Computed values

ordered Sr0.5Ca0.5Br in R-3m, rhombohedral, +1.5% uniaxial strain along [1-100] | HSE06 | mean atomic volume 44 Å³ per atom
In3GaP3As in Amm2, orthorhombic | evGW0@r²SCAN | calculated energy band gap 1.3 eV
K3NbSeTe3 in R3m, rhombohedral | r2SCAN | cell parameter a 12.21 Å | cell parameter along the c axis 7.078 Å | calculated density 3.666 g/cc | mean NN distance 2.809 Å
Ir2PdMg3 in Cmmm, orthorhombic | r2SCAN | electronic DOS in a window of about ±0.2 eV centered on the Fermi energy 0.366 states/eV per atom